Simulation summary

At the a collision-limit estimate on CCSD(T)//PBE0-D3(BJ) level, the gas-phase reaction AlH3(PMe3) → AlH3 + PMe3 (remark: not checked against measurements) shows a log10 of the upper-bound first-order rate constant (s⁻¹) in the high-pressure limit at 200 °C of 5.4, a log10 of the upper-bound first-order rate constant (s⁻¹) in the high-pressure limit at 300 °C of 7.4 and a log10 of the upper-bound first-order rate constant (s⁻¹) in the high-pressure limit at 400 °C of 8.8.
At the r2SCAN+rVV10 level, the reaction Si-Si + H2O → Si-OH + H-Si of one molecule with one Si-Si bond in Si₄₄O₆₆ model of amorphous SiOₓ with x = 1.5 (at one 2.33 Å bond picked as typical, with the attacked Si bonded to 3 O and 1 Si, and the leaving Si to 1 O and 3 Si at angles of 104°, 108° and 114° to the bond, in the product) (remark: the glass is a bond-switching model) shows a distance of the leaving Si from the Si under attack of 3.79 angstrom, a Si–O_mol distance at the attacked Si of 1.61 angstrom, a distance between the O of the molecule and the transferred H of 4.07 angstrom and a d(Si_leaving–H_transferred) of 1.51 angstrom.
According to r2SCAN, an O atom (bonded to 1 In, 1 Ga and 1 Zn; 3.78 Å from the defect) at an O vacancy holding one H (charge -1; as H on metal; the missing O was bonded to 2 In, 1 Ga and 1 Zn; nearest metals In at 2.1 Å, Zn at 2.1 Å, Ga at 2.1 Å, In at 2.2 Å and Zn at 3.3 Å) in amorphous InGaZnO_x (In/Ga/Zn molar ratio 2/1/3) (remark: such values missed their lab check; a learned potential made the glass; metals trap two of the electrons, and in HSE06 such forms are almost never as stable as charge +1; includes a lasting rearrangement of the glass) has a ¹⁷O NMR quadrupolar coupling parameter C_Q of 5.11 MHz and an electric-field-gradient (EFG) asymmetry η of 0.70.
According to r2SCAN-D4//ωB97X-D3(BJ), the gas-phase dissociative electron attachment e⁻ + MoCl5(NHMe2) → MoCl4(NHMe2)⁻ + Cl (remark: not checked against measurements) has a thermodynamic threshold energy at 0 K of -0.42 eV.
At the r2SCAN + Landauer transport level, Mn solute at the Cu Σ5(310)[001] STGB (fcc) (Cu-site substitution, solute areal density 2.47 nm⁻²) (remark: this method missed its lab check on pure metals' clean boundaries; the functionals differ widely on the added resistance; what a magnetic solute adds depends strongly on the functional; may not be converged) shows a specific resistance of the spin-up channel of 0.294 fΩ m² and a spin-down RA product of 0.431 fΩ m².
At the B3LYP-D4/C-PCM level, the second transition state in the aqueous cleavage of the Si-O bond of Si(CH3)3-OSi(OH)3 (a cluster model of a silylated oxide or low-k film) by acetic acid (3 further explicit waters, etchant at 1 mol/L, associative path; at this point: Si-O breaks and H transfer) shows a Si–O distance to the leaving group of 2.082 angstrom and a magnitude of the imaginary wavenumber of 161 cm⁻¹.
According to r2SCAN, the Σ3 (111)[1-10] symmetric tilt grain boundary in bcc W (tensile test perpendicular to the GB plane at 0 K with fixed in-plane lattice parameters, 30-site bicrystal 4.5 Å wide at its narrowest, GBs 14 Å apart, E_cut = 520 eV) (remark: not checked against measurements; usually a few % past an instability) has an ideal strength in tension, taken as the highest normal stress of 46.6 GPa.
According to r2SCAN, an In atom (bonded to 6 O; to 5 O without the defect; 3.02 Å from the defect) at interstitial H (charge -1; as a hydroxyl; nearest metals In at 2.6 Å, Zn at 2.6 Å, Ga at 2.7 Å, Ga at 2.8 Å and In at 3.0 Å) in InGaZnO₄ (amorphous) (remark: not checked against measurements; a learned potential made the glass; metals trap two of the electrons, and in HSE06 such forms are almost never as stable as charge +1; includes a lasting rearrangement of the glass; without the cell's charged background, about 0.2 eV higher per unit of positive charge; with the core hole its sign may differ) has an initial-state In 1s binding energy relative to the average for indium in the defect-free film of 0.08 eV and an initial-state In 1s core-level binding energy shift relative to the same atom in the defect-free structure of 0.06 eV.
At the r2SCAN ΔSCF level, a P-for-Si substitution next to a S-for-O substitution (PSi–SO) in α-quartz SiO₂ [P3₂21, #154] (charge -1, atom: Si with 3 O at 1.63 to 1.64 Å and 1 S at 2.01 Å, 1.9 Å from the defect) (remark: such values missed their lab check; the frozen core may make Si's shifts 10 to 20% too large) shows a change in silicon 2p binding energy from its perfect-crystal value of -2.15 eV, an initial-state component of the silicon 2p XPS chemical shift, referenced to the defect-free host of -1.61 eV and a final-state contribution to the Si 2p core-level shift relative to the perfect crystal of -0.54 eV.
At the r2SCAN on r2SCAN+rVV10 geometries level, a free-standing (100) film of 6 cation layers cut from rutile (P42/mnm) SnO2 (2×1 cell, with 2 NH3 taken up on each face per 30 Å² cell) (remark: not checked against measurements) shows a surface formation energy (mean of both faces, relative to the crystal and free NH3 at 0 K) of 0.05 J/m2, a relative energy (bulk P42/mnm rutile plus free NH₃ at 0 K taken as zero) of 16.9 meV per cation and a reaction energy per NH₃ taken up by the bare film (negative if exothermic) of -1.327 eV.
At the r2SCAN+rVV10 level, P21/c-phase Hf₀.₇₅Zr₀.₂₅O₂ with an uncompensated oxygen-vacancy concentration of 1.56% of oxygen sites (zero pressure, one Hf₂₄Zr₈O₆₃ SQS) shows a unit-cell angle β of 99.2 ° and a volume per cation of 34.37 Å^3.
At the RPBE//r2SCAN+rVV10 level, the reaction TiCl4 → TiCl3* + Cl* (dissociative adsorption) on Mo(110), with half a layer of O in threefold hollows (2×1) (1.12 nm² cell) (remark: r2SCAN+rVV10 missed its lab check on barriers; a higher saddle may lie on the way; the saddle covers only a later part of the step) shows an E_act, measured from the start of the reaction coordinate of 0.02 eV, a ΔE‡ measured from the infinitely separated reactants of 0.04 eV and a reverse reaction barrier of 0.18 eV.
At the HSE06-D3(BJ)//r2SCAN+rVV10 level, the reaction Zr* + 4 F* + 4 HCl(g) → ZrCl4(g) + 4 HF(g) at the added Zr atom (originally bonded to 6 F) on β-ZrF₄(100) decorated with a single ZrF₄ unit (1.54 nm^2 surface supercell) (remark: r2SCAN+rVV10 missed its lab check on which materials etch) shows an energy change of the overall reaction per etched atom of 2.19 eV.
According to r2SCAN+rVV10, wurtzite-type AlN with lanthanum on 16.7% of the cation sites, segregated to every second (0001) plane (Al₄₀La₈N₄₈ supercell, cell shape and volume relaxed to zero stress) has an average Bader charge per Al atom of 2.48 e, an average Bader charge per La atom of 1.77 e and an average Bader charge per N atom of -2.36 e.
According to TASK on r2SCAN geometries, Si3Ge (P-4m2) with As on 2.08% of the Si sites (7.5×10²⁰ cm⁻³) (ordered alloy, periodic array of neutral dopants, site beside 2 Si and 2 Ge, at the undoped r2SCAN lattice, site symmetry mm2, no spin-orbit coupling) (remark: not checked against measurements; another form is close in energy, and other methods may prefer it) has a free-electron count per dopant of 1.
According to RPBE + Boltzmann transport with electron-phonon scattering, CaHg₂ [P6/mmm, #191] (remark: the same calculation in r2SCAN missed its lab check) has a ρ_a(295 K), phonon-limited of 38.6 μΩ·cm, a phonon-limited electrical resistivity along c at 295 K of 25.2 μΩ·cm, an electron-phonon resistivity ρ_e-ph at 295 K (inverse of the orientationally averaged conductivity) of 32.8 μΩ·cm and an electron mean free path λ at 295 K, from the ρλ product and the phonon-limited resistivity of 4.96 nm.